Simulation summary

Within ωB97X-D3(BJ), the encounter complex of IrCl3 and HI en route to the oxidative-addition product IrHCl3I in the gas phase (spin multiplicity 3) is found to have a ΔS with respect to the free reactants at 298 K and 1 bar of -136.7 J/(mol K), a Hirshfeld group charge Q of the atoms originating from the first reactant of -0.36 e and a net unpaired spin population on the atoms from the first reactant of 1.95.

Within ωB97X-D3(BJ), the reactant complex of the gas-phase abstraction Ta(CH3O)5 + CH3 → Ta(CH3O)4(HCHO) + CH4 (doublet) is found to have a ΔS with respect to the free reactants at 298 K and 1 bar of -110.0 J/(mol K), a Hirshfeld group charge Q of the atoms originating from the first reactant of -0.02 e and a net unpaired spin population on the atoms from the first reactant of 0.04.

Within ωB97X-D3(BJ), the complex of Sb(N(CH3)2)3 with NH2 formed ahead of the gas-phase abstraction Sb(N(CH3)2)3 + NH2 → Sb(CH3NCH2)(N(CH3)2)2 + NH3 (doublet state) is found to have a ΔS with respect to the free reactants at 298 K and 1 bar of -118.9 J/(mol K), a bond length d_Sb–N of the additional bond between the two reacting species of 2.03 Å, a Mayer bond order (MBO) of the additional Sb–N bond linking the reactants of 0.97, a Hirshfeld group charge Q of the atoms originating from the first reactant of 0.17 e and a net unpaired spin population on the atoms from the first reactant of 1.00.

the pre-reaction complex of the gas-phase ligand exchange VCl4 + Zn(C2H5)2 → V(C2H5)Cl3 + Zn(C2H5)Cl (doublet state) was studied in ωB97X-D3(BJ), where its ΔS with respect to the free reactants at 298 K and 1 bar equals -158.6 J/(mol K), its Hirshfeld group charge Q of the atoms originating from the first reactant equals 0.12 e and its net unpaired spin population on the atoms from the first reactant equals 1.00.

an intermediate of the gas-phase protolysis Si(CH3)3(N(CH3)2) + HBr → SiBr(CH3)3 + HN(CH3)2 (singlet electronic state, Si still bonded to N and H newly bonded to N, no other reacting bonds present) was studied in ωB97X-D3(BJ), where its ΔS with respect to the free reactants at 298 K and 1 bar equals -148.7 J/(mol K) and its Hirshfeld group charge Q of the atoms originating from the first reactant equals 0.47 e.

Within ωB97X-D3(BJ) (ωB97X-V for some structures), the pre-reaction complex of the gas-phase ligand exchange WH3(O)F + AlH3 → WH4(O) + AlH2F (calculated as a singlet) is found to have a ΔS with respect to the free reactants at 298 K and 1 bar of -151.4 J/(mol K).

Within ωB97X-D3(BJ), the NbH3F2···H2 precursor complex on the gas-phase protolysis pathway to NbH4F + HF (calculated as a singlet) is found to have a ΔS with respect to the free reactants at 298 K and 1 bar of -95.9 J/(mol K) and a Hirshfeld group charge Q of the atoms originating from the first reactant of -0.08 e.

the product complex of the gas-phase ligand exchange ReCl5 + Zn(C2H5)2 → Re(C2H5)Cl4 + Zn(C2H5)Cl (triplet) was studied in ωB97X-D3(BJ), where its ΔS with respect to the free reactants at 298 K and 1 bar equals -189.4 J/(mol K), its bond length d_Re–C of the additional bond between the two reacting species equals 2.40 Å, its Mayer bond order (MBO) of the additional Re–C bond linking the reactants equals 0.28, its bond length d_Re–H of the additional bond between the two reacting species equals 1.93 Å, its Mayer bond order (MBO) of the additional Re–H bond linking the reactants equals 0.26 and its chlorine–zinc interatomic distance (shorter additional reactant–reactant bond) equals 2.43 Å.

Within ωB97X-D3(BJ), the reactant complex of the gas-phase ligand exchange TiCpCl3 + AlH3 → TiHCl3 + AlH2Cp (singlet) is found to have a ΔS with respect to the free reactants at 298 K and 1 bar of -170.2 J/(mol K), a bond length d_Ti–Al of the additional bond between the two reacting species of 3.00 Å, a Mayer bond order (MBO) of the additional Ti–Al bond linking the reactants of 0.25, a bond length d_Cl–Al of the additional bond between the two reacting species of 2.22 Å, a Mayer bond order (MBO) of the additional Cl–Al bond linking the reactants of 0.72 and a Hirshfeld group charge Q of the atoms originating from the first reactant of 0.08 e.

the Al(OH)Cl2···H2O precursor complex on the gas-phase protolysis pathway to Al(OH)2Cl + HCl (calculated as a singlet) was studied in ωB97X-D3(BJ), where its ΔS with respect to the free reactants at 298 K and 1 bar equals -134.4 J/(mol K) and its Hirshfeld group charge Q of the atoms originating from the first reactant equals -0.30 e.

the reactant complex of the gas-phase ligand exchange Ta((CH3)3CN)(N(CH3)2)3 + Al(CH3)2Cl → Ta((CH3)3CN)(N(CH3)2)2Cl + Al(N(CH3)2)(CH3)2 (singlet) was studied in ωB97X-D3(BJ), where its ΔS with respect to the free reactants at 298 K and 1 bar equals -211.5 J/(mol K), its bond length d_N–Al of the additional bond between the two reacting species equals 1.91 Å, its Mayer bond order (MBO) of the additional N–Al bond linking the reactants equals 0.72 and its Hirshfeld group charge Q of the atoms originating from the first reactant equals 0.22 e.

Within ωB97X-D3(BJ), an intermediate complex in the gas-phase insertion reaction of TiCl4 with SiHCl forming Ti(SiHCl2)Cl3 (off-pathway species, S = 0, with both reactant-side and product-side bonds) is found to have a ΔS with respect to the free reactants at 298 K and 1 bar of -166.5 J/(mol K), a bond length d_Ti–H of the additional bond between the two reacting species of 1.93 Å, a Mayer bond order (MBO) of the additional Ti–H bond linking the reactants of 0.33, a bond length d_Ti–Cl of the additional bond between the two reacting species of 2.54 Å, a Mayer bond order (MBO) of the additional Ti–Cl bond linking the reactants of 0.47 and a Hirshfeld group charge Q of the atoms originating from the first reactant of -0.10 e.